First-principles data

With r²SCAN + one-dimensional multiphonon theory with HSE06 coupling, we obtain for the Ge_C–Mg_C pair in diamond (C) (overall spin moment 0 μB when the defect charge is 0, 1 μB when it is -1) (remark: it has rearranged away from the named sites; the carrier changes its orbital on the way; from an extrapolated curve; such values missed their lab check badly, and real capture can be far faster) a direct nonradiative multiphonon electron capture cross section at room temperature, initial charge state 0 of 1.8e-18 cm².